Computed values

Q: What does r2SCAN+rVV10 give for adsorption of PH₃ on GaAs(100)-(2×2) with As–As dimers, each bonded to one H (adsorbed without dissociation, 0.78/nm²)?
A: The shortest nonbonded distance from adsorbate P to surface As is 3.54 Å and the largest change in P-H bond length on adsorption is -0.001 Å.